DFT results

With r²SCAN+U, we obtain for LiMn(SO₄)(OH) (P2₁/c) a V_zz(Li) of -0.077 ×10²¹ V/m², a η_Q(Li) of 0.40, a Li quadrupolar coupling constant C_Q (absolute value) of 0.074 MHz, a highest nuclear quadrupole resonance frequency of lithium of 0.038 MHz, a V_zz(Mn) of -5.03 ×10²¹ V/m² and a η_Q(Mn) of 0.91.
Calculations on BaCaGa (C2/m) with r²SCAN yield a C_abs/V of a small sphere in water (400–700 nm) of 34 μm²/μm³ and a C_abs/V of a small sphere in water (700–1350 nm) of 7.6 μm²/μm³.
Calculations on TlAgTeO₃ (Iba2) with r²SCAN+rVV10 shifted to the HSE06 gap yield a refractive index along the a axis at 589 nm of 2.40, an index of refraction along b at a wavelength of 589 nm of 2.44 and an index of refraction for c-polarized light (589 nm) of 2.46.
Calculations on BaTh2NpN5 (Immm) with r²SCAN yield a m_e* of 0.55 m₀.
Calculations on Cs₂AgICl₆ (I4/mmm) with r²SCAN+rVV10 yield a density of states effective mass for electrons of 0.70 m₀, an effective density of states at the conduction band edge at 300 K of 1.5e+19 per cm³, an energy distance from the lowest conduction band to the next of 1.81 eV, a hole effective mass of 0.43 m₀, a valence band DOS mass of 2.8 m₀ and an effective DOS N_v (T = 300 K) of 1.2e+20 per cm³.
Calculations on La₅InTe₄ (I4/m) with r²SCAN+rVV10 yield a N(E_F) with SOC of 0.45 per eV per atom.
Calculations on TiMoAs₂ (P3̄m1) with r²SCAN yield an electron occupation of the 4p subshell per arsenic atom of 3.6 and a centre of gravity of the occupied As 4p states with respect to the Fermi energy of -3.98 eV.
With r²SCAN, we obtain for BaCu2GeS4 (I222) a V_zz(S) of 12.9 ×10²¹ V/m², a η_Q(S) of 0.50, a S quadrupolar coupling constant C_Q (absolute value) of 21.6 MHz and a highest nuclear quadrupole resonance frequency of sulfur of 11.2 MHz.
Calculations on RbAu₅ (P6/mmm) with r²SCAN yield a computed bandgap energy of 0.0 eV.
With r²SCAN+U, we obtain for HgNp(PO₄)₂ (C2/m) a distance between the nearest phosphorus and oxygen atoms of 1.53 Å, a distance between the nearest mercury and oxygen atoms of 2.01 Å and a distance between the nearest neptunium and oxygen atoms of 2.21 Å.
With r²SCAN, we obtain for Ni3Rh2Pt3 (Immm) a ħω_p of 5.27 eV, a v_F,rms of 4.09 ×10⁵ m/s, a product of resistivity and mean free path of 8.10 ×10⁻¹⁶ Ω m², a minimum plasma frequency of 4.90 eV, a plasma frequency along the direction where it is highest of 5.46 eV and a resistivity–mean free path product along the best axis of 7.46 ×10⁻¹⁶ Ω m².
With r²SCAN shifted to the HSE06 gap, we obtain for NaAg₂AcF₈ (I422) a long-wavelength refractive index of 1.62, an ion-clamped dielectric constant of 2.62, a refractive index n (λ = 589 nm) of 1.65, a long-wavelength birefringence of 0.077, a Δn(589 nm) of 0.099 and an Abbe number of 19.